Simulation summary

| Crystal | Space group | System | Theory | Remark | Result |
|---|---|---|---|---|---|
| alpha-aluminum oxide | R-3c | Pt_{Al}, q = +2, S = 1/2, approximately C1 symmetry | PBEsol on HSE06 geometries | - | total aluminum spin population 0.01 electrons; total oxygen spin population 0.68 electrons; total platinum spin population 0.31 electrons |
| wurtzite aluminum nitride | - | Li_{Al}, q = +1, S = 3/2, approximately C_3v symmetry | PBEsol on HSE06 geometries | - | total aluminum spin population 0.06 electrons; total lithium spin population 0.10 electrons; total nitrogen spin population 2.84 electrons |
| hexagonal germania | - | (Al_{Ge}–Si_{Ge}) defect complex, q = 0, S = 1/2, approximately C1 symmetry | HSE06 | HSE06, which gave the structure, may spread the hole too far | total aluminum spin population -0.01 electrons; total germanium spin population -0.01 electrons; total oxygen spin population 1.02 electrons; total silicon spin population 0.00 electrons |
| ordered Hf0.5Zr0.5O2 | Pc | (Al_{Zr}–Ta_{Hf}) defect complex, spin-1/2 center of approximate C1 symmetry in the +1 charge state, polar o-phase, Hf and Zr ordered on alternate (001) planes | PBEsol on HSE06 geometries | a lower, rearranged state exists | total aluminum spin population -0.01 electrons; total hafnium spin population -0.01 electrons; total oxygen spin population 1.02 electrons; total tantalum spin population 0.00 electrons; total zirconium spin population -0.01 electrons |
| rutile SnO2 | P42/mnm | Al on Sn's site next to Zn on Sn's site, charge -2, spin 1/2, about Cs symmetry | HSE06 | - | total aluminum spin population -0.01 electrons; total oxygen spin population 1.02 electrons; total tin spin population -0.01 electrons; total zinc spin population 0.00 electrons |
| sinoite (disilicon dinitride oxide) | - | (Al_{Si}–B_{Si}) defect complex, net charge 0, spin quantum number 1, approx. C1 local symmetry | HSE06 | - | total aluminum spin population 0.00 electrons; total boron spin population -0.02 electrons; total nitrogen spin population 1.87 electrons; total oxygen spin population 0.15 electrons; total silicon spin population 0.00 electrons |
| wurtzite GaN | P63mc | Al on Ga's site next to Mn on Ga's site, charge -1, spin 5/2, about C1 symmetry | PBEsol on HSE06 geometries | - | total aluminum spin population 0.02 electrons; total gallium spin population 0.16 electrons; total manganese spin population 4.34 electrons; total nitrogen spin population 0.48 electrons |